Calculated properties

hydroxylated m-HfO₂(1̄11) with 2.3 terminal OH, 2.3 bridging OH and 2.3 H₂O per nm², C atom (in C2H3O2; bonded to 3 H and C) of reacted acetic acid (split into C2H3O2 (on Hf) and H (on O)), adsorbed at a surface density of 0.76 × 10¹⁴ per cm² by HSE06 ΔSCF on r²SCAN+rVV10 geometries (remark: its lab check passed, but had no case like this; other products may be lower) → C 1s core-level binding energy (CLBE, from the surface's pre-adsorption vacuum level, aligned to one measured peak) 290.30 eV
vitreous Si₄O₅N₂, one Ne atom, one amorphous cell, at its Si6N1O5 ring bottleneck, nearest atom 2.07 Å from the center in the gas-free matrix, minimum penetrant–matrix distance Ne–O 2.35 Å by transition-state theory on r²SCAN+rVV10 (remark: not checked against measurements; a learned potential made the glass; uncertain by an order of magnitude or more; a real film may be far more permeable) → log10 of that cell's dilute-gas permeability in mol/(m s Pa) at 25 °C -24.9, log10 of that cell's dilute-gas permeability in mol/(m s Pa) at 200 °C -20.7, log10 of that cell's dilute-gas permeability in mol/(m s Pa) at 400 °C -18.5, log10 of that cell's dilute-gas permeability in mol/(m s Pa) at 900 °C -16.3
H-terminated Si(100)-(2×1) (one H per dimer atom), C atom (in C6H18N3Sn; bonded to 3 H and N; one of 6 alike) of reacted Sn(NMe2)4 (split into C6H18N3Sn (on Si) and C2H6N (on Si)), adsorbed at a surface density of 0.85 × 10¹⁴ per cm² by HSE06 ΔSCF on r²SCAN+rVV10 geometries (remark: not checked against measurements; other products may be lower) → C 1s BE shift vs. C bonded to 3 H and N in Sn(NMe2)4(g) -0.94 eV
amorphous In-Ga-Zn oxide (In:Ga:Zn = 1:3:6), O atom (bonded to 1 In, 1 Ga and 2 Zn; 2.48 Å from the defect) at an O vacancy (charge +2; the missing O was bonded to 1 Ga and 3 Zn; nearest metals Zn at 2.0 Å, Zn at 2.5 Å, Zn at 2.7 Å, Ga at 2.8 Å and Ga at 3.1 Å) by r2SCAN (remark: not checked against measurements; a learned potential made the glass; includes a lasting rearrangement of the glass; without the cell's charged background, about 0.2 eV higher per unit of positive charge; with the core hole its sign may differ) → O 1s binding energy shift in the initial-state approximation, relative to the O mean in the pristine film 0.34 eV, initial-state O 1s core-level binding energy shift relative to the same atom in the defect-free structure -0.04 eV